{"formula": "film of Os3Pt on a-HfO2", "xc": "DFT-r2SCAN", "remark": "a learned potential made the glass", "vacuum work function of the separated metal slab [eV]": 4.936, "unrelaxed Wad [J/m²]": 2.160}
{"formula": "amorphous Al0.9P0.1O1.6 on Ge", "xc": "dielectric-dependent PBE0", "remark": "a learned potential made the glass; this method failed its lab check", "calculated gate dielectric bandgap [eV]": 7.581}
{"formula": "HgxMg1−xTe (x = 0.125)/CdS1−xTex (x = 0.75) interface on a (110) CdTe substrate", "xc": "HSE06+SOC", "conduction band offset (second layer relative to the first layer) [eV]": -1.076, "valence band offset (first layer relative to the second layer) [eV]": -0.390, "calculated band gap of the first layer [eV]": 2.427, "calculated band gap of the second layer [eV]": 0.961}
{"formula": "interface between a-Sr0.9Mg0.1O and GaN", "xc": "dielectric-dependent PBE0", "remark": "a learned potential made the glass", "calculated gate dielectric bandgap [eV]": 4.313}
{"formula": "Pt(001) on ZrO2(110) (polar orthorhombic hafnia structure)", "xc": "r2SCAN+rVV10", "remark": "this method failed a lab check: a work of adhesion's change between two substrates", "interfacial cleavage energy [J/m²]": 1.68, "interfacial work of adhesion (bounded above by 2γ of the metal) [J/m²]": 1.68, "angle of contact [°]": 109}
{"formula": "interface between V and GaAs (001)", "xc": "DFT-r2SCAN", "energy per unit interface area [J/m²]": 0.21}
{"formula": "TaSe3 (001)/Zr5Al3C (10-10)", "xc": "r2SCAN+rVV10", "work of separation (WoS) [J/m²]": 1.80, "shortest distance across the interface [Å]": 2.33, "contact potential difference Φ(film) − Φ(substrate) [eV]": 0.93}
{"formula": "interface between a-B0.8Ge0.2O1.6 and Si", "xc": "dielectric-dependent PBE0", "remark": "a learned potential made the glass; this method failed its lab check", "calculated gate dielectric bandgap [eV]": 9.445}
{"formula": "P-3m1 Sm2O2Se(01-11) on Pna21 MgSiN2(100)", "xc": "r2SCAN+rVV10", "work of separation (WoS) [J/m²]": 1.34, "shortest distance across the interface [Å]": 1.70, "dipole-induced potential shift at the interface [eV]": -0.07}
{"formula": "PtSeS/PtTeSe heterobilayer", "xc": "HSE06 with r2SCAN's spin-orbit shift", "calculated band gap of the bottom layer [eV]": 1.131, "calculated band gap of the top layer [eV]": 2.111}
{"formula": "TiAl (001) on top of Cu2MgSiSe4 (110)", "xc": "r2SCAN+rVV10 with HSE06 band edges", "remark": "this method failed a lab check: a barrier's change between two metals on one substrate", "n-type Schottky barrier [eV]": 1.09, "p-type Schottky barrier [eV]": 1.02}
{"formula": "MgO2H2 (0001)/KPrS2 (0001) heterointerface", "xc": "r2SCAN+rVV10 with HSE06 band edges", "remark": "4f levels left out", "valence band offset (film relative to the substrate) [eV]": -2.90, "conduction band offset (film relative to the substrate) [eV]": 0.57}